First-principles data

Within hybrid DFT (HSE06), Zr3Hf4GeO16 (P-42m) is found to have a magnetic moment per atom of 0.0 μ_B/atom. Within DFT (r2SCAN), SiOI2 (Pna21) is found to have an elastic shear modulus of 3 GPa and a Young's modulus of 8 GPa. Within r²SCAN+rVV10, SnCu3O4 (P1) is found to have a maximum local magnetic moment of 0.60 μ_B, a μ0M of 0.00 T, a magnitude of the spin polarization at the Fermi level of 0.00 % and an energy advantage of parallel spin alignment over the best alternative arrangement of -55 meV per magnetic atom. InCo3 (Pm-3m) was studied in DFT (r2SCAN), where its ΔHf equals 0.2 eV per atom. Within a learned potential, on a structure that the potential relaxed and DFT didn't, CdPt2Ca (Cmcm) is found to have a volume of the MLFF-optimized structure without DFT optimization of 20.00 A^3/atom, a MLIP formation energy (MLIP-relaxed structure, no DFT relaxation) of -0.492 eV per atom and a ΔE_MLIP vs. competing phases (MLIP-relaxed, not DFT-relaxed) of 199 meV atom⁻¹. MnHfP(112) surface (Pnma) was studied in DFT (r2SCAN), where its surface formation energy equals 1.9 J m⁻². Within DFT (r2SCAN), ordered Ba0.5Ca0.5SnSb2 (Pm) is found to have a magnetic moment per atom of 0.0 μ_B/atom. ZnCo2HfO6 (C2) was studied in r²SCAN+U, where its crystal density equals 7.14 g/cm³ and its energy relative to competing phases equals 107 meV atom⁻¹. NdCaNaF6(01-11) surface (P3) was studied in DFT (r2SCAN), where its surface formation energy equals 0.7 J m⁻². Y2MoN3 (Pm) was studied in DFT (r2SCAN), where its V/N equals 13 A^3/atom. Within DFT (r2SCAN), TcLiO4 (P21/c) is found to have a V/N of 14 A^3/atom. Within DFT (r2SCAN), Ti2CaTe5 (P21/m) is found to have a crystal density of 5.46 g/cm³, an energy relative to competing phases of 113 meV atom⁻¹, a cohesion energy of 3.84 eV per atom and a DOS(EF) of 0.33 per eV per atom. ZrTi2Ni3As (Pmmn) was studied in DFT (r2SCAN) (remark: the magnetic order is undecided), where its maximum local magnetic moment equals 0.48 μ_B, its μ0M equals 0.11 T, its magnitude of the spin polarization at the Fermi level equals 8 % and its energy advantage of parallel spin alignment over the best alternative arrangement equals 1 meV per magnetic atom. Be5Zn7Si6O24 (P1) (gap: HSE06, wavelength: 266, thickness: 500) was studied in r²SCAN with independent particles and HSE06's gap, where absorption reaches 1 per μm, where its photon energy at α = 1 × 10⁴ cm⁻¹ equals 6.09 eV. Within DFT (r2SCAN), Bi2SrRaRbFr (Pmc21) is found to have a V/N of 49 A^3/atom. Within DFT (r2SCAN), RuCrSmSrO6 (P2/c) is found to have a ΔHf of -2.6 eV per atom. Within hybrid DFT (HSE06), HgRb2P (P63/mmc) is found to have a calculated minimum direct band gap of 1.82 eV and a calculated band gap including spin-orbit coupling of 1.63 eV. Within r²SCAN+rVV10, HfCo2Bi (P3) is found to have a crystal density of 12.11 g/cm³, an energy relative to competing phases of 98 meV atom⁻¹, a cohesion energy of 4.96 eV per atom and a DOS(EF) of 0.31 per eV per atom. (ClO2F)2·HF (P1) was studied in diffusion Monte Carlo on cohesion (with LDA's fixed nodes), where its E_coh (DMC) equals 2.24 eV per atom. Within r²SCAN+rVV10, CuBaLiGeSe4(211) surface (I-4) is found to have a surface formation energy of 0.5 J m⁻². La2SiOSe4 (P21) (no spin) was studied in r²SCAN+rVV10, where its V/N equals 24 A^3/atom. La7As8 (P-1) was studied in r²SCAN+rVV10, where its crystal density equals 6.02 g/cm³, its cohesion energy equals 5.29 eV per atom and its DOS(EF) equals 0.058 per eV per atom. Within DFT (r2SCAN), Rh2Fe4ThY2Ge2Si4 (I4/mmm) is found to have a maximum local magnetic moment of 2.73 μ_B, a μ0M of 0.49 T, a magnitude of the spin polarization at the Fermi level of 5 % and an energy advantage of parallel spin alignment over the best alternative arrangement of 5.2 meV per magnetic atom. HfCuO3 (P21) was studied in DFT (r2SCAN), where its crystal density equals 8.69 g/cm³ and its cohesion energy equals 6.30 eV per atom.